Computed values

gaseous MoF4 (name: molybdenum tetrafluoride) was studied in ωB97M-V//ωB97X-D3(BJ), where its Mo 4d character of the vertically ionized orbital equals 66 %, its F 2p character of the vertically ionized orbital equals 28 %, its hole-orbital weight outside the occupied free-atom shells (vertical ionization) equals 6 % and its rms radius of the hole orbital for vertical ionization equals 1.3 Å.

Within ωB97M-V//ωB97X-D3(BJ), gaseous MoH3 (name: molybdenum trihydride) is found to have a Mo 4d character of the vertically ionized orbital of 80 %, a Mo 5s character of the vertically ionized orbital of 14 % and an rms radius of the hole orbital for vertical ionization of 1.3 Å.

gaseous MoCl2(CO)3 (name: tricarbonyldichloromolybdenum) was studied in ωB97M-V//ωB97X-D3(BJ) (remark: a ground state's spin is unsure), where its Mo 4d character of the vertically ionized orbital equals 55 %, its Cl 3p character of the vertically ionized orbital equals 22 %, its O 2p character of the vertically ionized orbital equals 12 %, its C 2p character of the vertically ionized orbital equals 7 % and its rms radius of the hole orbital for vertical ionization equals 1.9 Å.

gaseous MoHF2 (name: difluorohydridomolybdenum) was studied in ωB97M-V//ωB97X-D3(BJ), where its Mo 4d character of the vertically ionized orbital equals 78 %, its F 2p character of the vertically ionized orbital equals 18 % and its rms radius of the hole orbital for vertical ionization equals 1.2 Å.

Within ωB97M-V//ωB97X-D3(BJ), gaseous MoSCl (name: chlorosulfidomolybdenum) is found to have a Mo 4d character of the vertically ionized orbital of 39 %, a Mo 5s character of the vertically ionized orbital of 32 %, a S 3p character of the vertically ionized orbital of 21 %, a hole-orbital weight outside the occupied free-atom shells (vertical ionization) of 5 % and an rms radius of the hole orbital for vertical ionization of 1.7 Å.

gaseous MoH2Cl3 (name: trichlorodihydridomolybdenum) was studied in ωB97M-V//ωB97X-D3(BJ), where its Mo 4d character of the vertically ionized orbital equals 71 %, its Cl 3p character of the vertically ionized orbital equals 27 % and its rms radius of the hole orbital for vertical ionization equals 1.6 Å.

Within ωB97M-V//ωB97X-D3(BJ), gaseous Mo(cod)(CO)2 (name: dicarbonyl(1,5-cyclooctadiene)molybdenum) is found to have a Mo 4d character of the vertically ionized orbital of 73 %, a C 2p character of the vertically ionized orbital of 12 %, an O 2p character of the vertically ionized orbital of 10 % and an rms radius of the hole orbital for vertical ionization of 1.6 Å.